Computed values

When double perovskite BiNaCs2F6 (gap: HSE06) is calculated with the Bethe-Salpeter equation (on r2SCAN's bands), the BSE binding energy of the lowest singlet exciton is 2.116 eV, the first bright exciton energy above S1 is 0.000 meV, the total oscillator strength f_tot of the first bright exciton is 4.10 per nm³, the lowest bright exciton oscillator strength for optimally polarised light is 4.1 per nm³ and the singlet–triplet exchange splitting of the lowest exciton is 1132.6 meV. When TaFrCl6 (P63mc) is calculated with the Bethe-Salpeter equation (on r2SCAN's bands), the BSE binding energy of the lowest singlet exciton is 2.390 eV, the first bright exciton energy above S1 is 659 meV, the E(first non-dark singlet) − E(S1) is 607 meV, the total oscillator strength f_tot of the first bright exciton is 0.21 per nm³, the lowest bright exciton oscillator strength for optimally polarised light is 0.6 per nm³ and the singlet–triplet exchange splitting of the lowest exciton is 286.5 meV. When MgS2O7 (P21) is calculated with the Bethe-Salpeter equation (on r2SCAN's bands), the BSE binding energy of the lowest singlet exciton is 2.267 eV, the E(first non-dark singlet) − E(S1) is 412 meV and the singlet–triplet exchange splitting of the lowest exciton is 300.8 meV. When P2TeO7 (Cc) (gap: HSE06) is calculated with the Bethe-Salpeter equation (on r2SCAN's bands), the BSE binding energy of the lowest singlet exciton is 1.033 eV, the first bright exciton energy above S1 is 0.000 meV, the total oscillator strength f_tot of the first bright exciton is 0.43 per nm³, the lowest bright exciton oscillator strength for optimally polarised light is 1.3 per nm³ and the singlet–triplet exchange splitting of the lowest exciton is 1024.4 meV. We ran the Bethe-Salpeter equation (on r2SCAN's bands) on KLaS2 (R-3m) (gap: HSE06) and found that its BSE binding energy of the lowest singlet exciton is 0.547 eV, its first bright exciton energy above S1 is 0.000 meV, its total oscillator strength f_tot of the first bright exciton is 0.17 per nm³, its lowest bright exciton oscillator strength for optimally polarised light is 0.3 per nm³ and its singlet–triplet exchange splitting of the lowest exciton is 135.5 meV.